First-principles data

We ran r2SCAN ΔSCF on r2SCAN+rVV10 geometries on a surface Ru atom (bonded to 6 Al and 4 Ru, and to N of the adsorbate; 0.1 Å above the adsorbate-free surface's top heavy atom; one of 2 alike) beside intact adsorbed benzotriazole on bare RuAl (110) substrate (adsorbate coverage of 1.00 per nm²) (remark: its lab check passed, but had no case like this) and found that its core-level Ru 3d5/2 binding-energy shift (relative to the substrate's own line) is 0.17 eV, its initial-state part of the Ru 3d5/2 shift (relative to the substrate's own line) is 0.25 eV and its final-state (screening) part of the Ru 3d5/2 shift (relative to the substrate's own line) is -0.08 eV.

When LiPt7 in Fm-3m (r2SCAN structure) is calculated with HSE06 + Boltzmann transport with a constant relaxation time (remark: the same calculation in r2SCAN missed its lab check on Hall coefficients for a constant mean free path; the mean Hall coefficient's sign depends on the scattering that is assumed), the ordinary weak-field Hall coefficient at 295 K (negative if electron-like) is -0.636 ×10⁻¹⁰ m³/C.

We ran HSE06-D3(BJ)//r2SCAN+rVV10 with a ωB97M-V cluster correction on the etch step (*N)2(*NH)Ge(NH2) + HF(g) → (*N)2(*NH)GeF + NH3(g) (HF replacing NH2; Ge in place of the reacting Si atom) on β-Si3N4(0001) with surface group densities of 6.0 nm⁻² for NH2 and 6.0 nm⁻² for NH (in-plane cell area of 1.50 nm²) (remark: not checked against measurements) and found that its adsorption energy before reaction (negative if bound) is -0.67 eV, its reaction energy (from the separated reactants to the separated products) is -0.57 eV, its reaction energy (from the separated reactants to the adsorbed products, before desorption) is -0.88 eV and its desorption energy of the gaseous product is 0.32 eV.

When a C vacancy near the interface of SiO2 on 4H-SiC(11-20) (0.8 Å into the 4H-SiC from interface 2, at a site bonded to 1 O + 3 Si) is calculated with HISS (remark: one site in one model; the defect moves or rebonds away from this site; includes a wider rearrangement of the stack; the same calculation in HSE06 missed its lab check), the transition level above valence band of 4H-SiC (+2/0) is 2.56 eV.

We ran RPBE ΔSCF on r2SCAN+rVV10 geometries on a Cl atom (in Cl3Ta; bonded to Ta) of reacted TaCl5 (split into Cl3Ta (on Mo) and 2 × Cl (on Mo)) on pristine Mo(110) (adsorbate coverage of 0.89 per nm²) (remark: not checked against measurements; other products may be lower; a charge-transfer final state, so the main line may lie higher) and found that its core-level Cl 2p3/2 binding-energy shift (relative to Cl bonded to Ta in gaseous TaCl5, the mean over its unlike such atoms, after adding the adsorbate-free surface's work function) is -2.74 eV.

We ran scalar-relativistic ωB97M-V on an isolated pair of neutral Mo and Tc atoms (lowest electronic state found, relative to the separate atoms) (remark: not checked against measurements) and found that its interaction energy (0.3 Å apart) is 10719.3 eV, its interaction energy (0.35 Å apart) is 7311.9 eV, its interaction energy (0.4 Å apart) is 5160.6 eV, its interaction energy (0.45 Å apart) is 3619.0 eV, its interaction energy (0.5 Å apart) is 2613.3 eV and its interaction energy (0.6 Å apart) is 1475.8 eV.

We ran r2SCAN+rVV10 on the P21/c monoclinic phase of HfO2 with Al dopants at 6.25% of cation sites and charge-neutralizing O vacancies at 1.56% of sites (in-plane lattice fixed to the polar phase's (001) plane at +3% biaxial strain, most stable orientation of this phase, one Hf30Al2O63 special quasirandom structure) and found that its mean Born effective charge of Al is 3.30 e, its mean Born effective charge of Hf is 5.06 e and its mean Born effective charge of O is -2.51 e.

When boron diffusing interstitially in Rh in Fm-3m is calculated with PBEsol on rescaled r2SCAN geometries (remark: the same calculation in r2SCAN missed its lab check on diffusivities), the migration barrier for diffusion in three dimensions (without zero-point energy) is 2.34 eV and the migration barrier for diffusion in three dimensions (with zero-point energy from r2SCAN) is 2.31 eV.

We ran HSE06-D3(BJ)//r2SCAN+rVV10 on the reaction O-H* + MoO2Cl2 → O-MoOCl2(OH)* at a full inhibitor layer of butylphosphonic acid (bound by BuPO3H2 + OH* → PC4H10O3* + H2O; 4.7 per nm²), less one molecule per cell, on a-Ta2O5 (4.7 OH/nm²) (supercell area of 1.27 nm²) (remark: not checked against measurements; a surface atom is drawn up, over an unknown barrier; an unconfirmed saddle; one patch of a glass that a learned potential made; the reference layer relaxed to a lower form; the slab has a lower form) and found that its transition-state energy (relative to the separated reactants) is 0.91 eV, its activation barrier (from the adsorbed state) is 2.21 eV and its shift of the transition-state energy by the inhibitor (inhibited less uninhibited surface, each at its best site) is 2.66 eV.

We ran DFT-PBEsol on C replacing O in amorphous Al2O3 between molybdenum (110) electrodes (interface 1, first electrode layer from the oxide, 1 aluminum and 3 molybdenum neighbours, N = 8.9×10¹³ cm⁻²) (remark: one site in one model; the defect moves or rebonds away from this site; not checked against measurements) and found that its formation energy at the electrode's Fermi level (against graphite and O2 molecules) is 4.33 eV.

We ran DFT-r2SCAN on a Ga atom (bonded to 4 O; 3.01 Å from the defect) at an O vacancy holding one H (charge +1; as H on metal; the missing O was bonded to 1 Ga and 2 Zn; nearest metals Ga at 1.9 Å, Zn at 2.1 Å, Zn at 2.2 Å, Zn at 3.0 Å and Ga at 3.0 Å) in low-density a-InGaZnO4 (ρ = 5.24 g/cm³) (remark: such values missed their lab check; a learned potential made the glass; includes a lasting rearrangement of the glass; the sign means little, as η is near 1) and found that its quadrupole coupling C_Q of ⁷¹Ga is 14.9 MHz and its field-gradient asymmetry η is 0.98.

When gaseous CHF2CF2CH2F (name: 1,1,2,2,3-pentafluoropropane) is calculated with r2SCAN-D4//ωB97X-D3(BJ) (remark: not checked against measurements; not a one-electron transition, so may not be a spectrum's first strong band; the ion is at best metastable), the anion vertical detachment energy (the anion is in loosely held pieces) is 4.42 eV.

We ran DFT-HSE06 on tetragonal P42/nmc Hf0.5Zr0.5O2 with Gd substituting 6.25% of the cation sites and charge-compensating vacancies on 1.56% of the O sites (stress-free, Hf15Zr15Gd2O63 SQS supercell, one configuration) (remark: not checked against measurements; the tetragonal cell is distorted, and is tetragonal only on average; the cell is held, and may deform if free) and found that its mean optical permittivity is 4.53.

We ran ωB97M-V//r2SCAN+rVV10 on AlCl3 on the clean C(100) (2×1) surface, dimers symmetric (0.99 intact molecules per nm²) (remark: the same calculation in r2SCAN+rVV10 missed its lab check; partly dissociated, with a bond stretched by over 18%; counts from the monomer, though the vapour can be largely dimers) and found that its adsorption energy (negative if bound) is -2.42 eV.

When the aqueous cleavage of the Ge-Ge bond of Ge(GeH3)3-GeH3 (a cluster model of germanium) by HF (3 further explicit waters, etchant at 1 mol/L, direct path with no adduct) is calculated with LC-ωPBE-D3(BJ)/SMD//B3LYP-D4 (remark: this method missed its lab check; the change with temperature is unreliable; ωB97M-V's barriers for Ge and SiGe are far above those from measured etch rates), the log10 of the Eyring rate per bond in s⁻¹ (80 °C, 1 mol/L of etchant) is -16.4.

When the vacancy-vacancy pair (V_O–V_O) in periclase (MgO) (charge +1, spin 1/2, about D2h symmetry, nucleus: O with 6 Mg at 2.05 to 2.12 Å, 2.09 Å from the atom with the most spin, mean of 4 alike) is calculated with PBEsol on HSE06 geometries, the isotropic ¹⁷O hyperfine coupling a is -5.36 MHz, the axial ¹⁷O hyperfine coupling b (A∥ = a + 2b) is -1.63 MHz, the quadrupole coupling eQVzz/h of ¹⁷O is -0.38 MHz and the net spin on the atom (in its Voronoi cell) is 0.011 electrons.

When aqueous hydrolysis of the silicon–nitrogen bond by H2O in silicon nitride modeled as the Si(NHSiH3)F2-NHSiH3 cluster (3 additional explicit water molecules, pure water, associative mechanism) is calculated with ωB97M-V/SMD//B3LYP-D4 (remark: this method missed its lab check), the electronic energy of the third intermediate relative to the separated reactants (adduct) is -60.9 kJ/mol, the electronic energy of the fourth transition state relative to the separated reactants (Si-N breaks) is -45.9 kJ/mol and the electronic energy of the product complex relative to the separated reactants is -86.4 kJ/mol.

We ran LAK ΔSCF on r2SCAN geometries on an O atom (bonded to 1 Al at 1.84 Å and 2 Hf at 2.02 to 2.15 Å; bonded to the added Al; 4.1 Å into the monoclinic HfO2(010) from the electrode's outer plane) at Al on Hf's site (3.3 Å into the monoclinic HfO2(010) from the electrode's outer plane) in a stack of m-HfO2(010) with TiN(001) top and bottom electrodes and 3.7 additional O atoms per nm² (remark: atoms' shifts narrowly missed their lab check; one small model of the interface) and found that its core-level O 1s binding-energy shift (relative to the same atom without the defect) is -0.06 eV.

We ran HSE06 ΔSCF on r2SCAN+rVV10 geometries on a surface Hf atom (bonded to 4 O, and to S of the adsorbate; 0.8 Å below the adsorbate-free surface's top heavy atom) beside reacted H2S (split into SH (on Hf) and H (on O)) on clean monoclinic HfO2(001) surface (adsorbate coverage of 0.95 per nm²) (remark: its lab check passed, but had no case like this; the surface is metastable, as it has a lower form; other products may be lower; less sure for a transition metal in a compound) and found that its core-level Hf 4f7/2 binding-energy shift (relative to the substrate's own line) is -0.23 eV.

When dissociative ionization of gaseous AsOBr3 by electron impact to give rearranged AsOBr2⁺, neutral Br and 2 outgoing electrons is calculated with CCSD(T)//ωB97X-D3(BJ) (remark: not checked against measurements), the thermochemical threshold energy at 0 K is 11.25 eV.

When an isolated F adatom on Cu(110) is calculated with r2SCAN+rVV10, the distance to the nearest Cu atom (at the easiest hop's saddle) is 1.96 Å, the height above the clean surface's outermost atom (at the easiest hop's saddle) is 1.12 Å, the Bader charge (at the easiest hop's saddle) is -0.74 e and the magnitude of its Hirshfeld spin moment (at the easiest hop's saddle) is 0.00 μB.

When the band of the umbrella of CH3 bonded to C (3 modes per cell) at the reacting site after the step N-H* + Hf(NEtMe)4 → N-Hf(NEtMe)3* + HNEtMe on SiO2(101) (α-cristobalite, 4.9 NH2/nm²) (simulation cell of 1.6 nm²) is calculated with r2SCAN+rVV10 (remark: such values missed their lab check in r2SCAN+rVV10; one of several forms of this termination; the product may have lower forms), the harmonic wavenumber of the band's lowest mode is 1380 cm-1 and the harmonic wavenumber of the band's highest mode is 1397 cm-1.

We ran B2GP-PLYP-D3(BJ)//ωB97X-D3(BJ) on the formation of the WO2⁺/Cl⁻ ion pair in electron collisions with free WO2Cl molecules (remark: not checked against measurements) and found that its thermochemical threshold energy at 0 K is 9.97 eV.

When Hf0.5Zr0.5O2:Y (Pca2₁, 6.25% cation-site substitution, 1.56% of O sites vacant for charge balance) (biaxially strained (+1%) (111) film, single Hf15Zr15Y2O63 SQS, coherent polarization reversal through the tetragonal structure) is calculated with DFT (LDA) (remark: the same calculation in r2SCAN+rVV10 missed its lab check; real films switch at far lower fields), the intrinsic coercive field from the path's steepest slope (forward) is 9.8 MV/cm and the intrinsic coercive field from the path's steepest slope (backward) is 8.1 MV/cm.

When wz-GaN:Zn,Sn with 8.33% Zn and 8.33% Sn as percentages of all cation sites (stress-free, Ga40Zn4Sn4N48 SQS supercell, one configuration) is calculated with DFT-PBEsol (remark: not checked against measurements), the electromechanical coupling kt² is 2.0 %.

When a C atom (in C9H24HfN3; bonded to 3 H and C; one of 3 alike) of the adsorbed product of the step Hf(NEtMe)4 → Hf(NEtMe)3* + NEtMe* on clean monoclinic ZrO2(-111) surface (adsorbate coverage of 0.75 per nm²) is calculated with r2SCAN on r2SCAN+rVV10 geometries (remark: the product may have lower forms), the Bader charge of C (ground state) is -0.04 e, the Bader charge of C (with the core hole, counting its charge) is -1.09 e, the adsorbate's gain of Bader electrons with the core hole (which overstates the charge transfer) is 0.18 and the range of the initial-state C 1s shifts over the like atoms (highest less lowest) is 0.28 eV.

We ran PBEsol on r2SCAN+rVV10 geometries on an unsupported 4-cation-layer Hf0.5Zr0.5O2 (110) slab cleaved from the tetragonal P42/nmc phase (indexed with a = 3.6 Å, b = 3.6 Å, c = 5.2 Å, Hf and Zr on alternating planes, each surface with 2 × (2 F in place of one O) per 26 Å²) (remark: not checked against measurements) and found that its energy of the crystal that it was cut from relative to the bulk monoclinic (P21/c) phase is 106.6 meV per cation.

When an In atom (with a share of the trapped electrons; neighbours O at 2.11, 2.12, 2.23 and 2.63 Å; nearest metal In at 2.86 Å; 2.5 Å from the defect) at an O vacancy holding one H (charge -1; as H on metal; the missing O was bonded to 2 In and 1 Zn; nearest metals In at 2.0 Å, Zn at 2.3 Å, In at 2.5 Å, Ga at 2.8 Å and Ga at 3.4 Å) in amorphous multicomponent oxide with In, Ga and Zn cations in a mole ratio of 3:2:1 is calculated with HSE06 on r2SCAN geometries (remark: such values missed their lab check, which had only other elements; a learned potential made the glass; it may ionize in a larger cell; metals trap two of the electrons, and in HSE06 such forms are almost never as stable as charge +1), the quadrupole coupling C_Q of ¹¹⁵In is -352 MHz and the field-gradient asymmetry η is 0.58.

We ran RPBE on rescaled r2SCAN geometries on a free-standing wire, 0.8 nm across and running along [100], of Al3 Sc1 in Pm-3m (12 atoms per unit cell, composition Al9Sc3) (remark: not checked against measurements) and found that its excess energy over the bulk crystal (0 K) is 0.822 eV/atom and its excess energy per nominal surface area (0 K) is 1.50 J/m².

When the gas-phase dissociation BBr3(thf)⁺ → BBr2(thf)⁺ + Br (thf: tetrahydrofuran) is calculated with ωB97M-V//ωB97X-D3(BJ) (remark: not checked against measurements), the dissociation energy at 0 K is 0.18 eV.

When a single I-for-W substitution 3.1 Å under the terminating Si plane of tetragonal WSi2(112) is calculated with BEEF-vdW on rescaled rev-vdW-DF2 geometries (remark: the same calculation in rev-vdW-DF2 missed its lab check on pure metals; metastable, as a structure with a displaced host atom lies over 1 eV lower), the substitution energy (I taken from gaseous HI minus ½ H2, W returned to solid W) is 6.36 eV.

We ran rev-vdW-DF2 on Ti(CH3)Cl3/TiN(100) with mixed N/Ti termination (remark: this method missed its lab check) and found that its adsorption energy (negative if bound) is -3.45 eV and its formation energy (against Ti(s), CH4(g), HCl(g) and H2(g)) is -6.38 eV.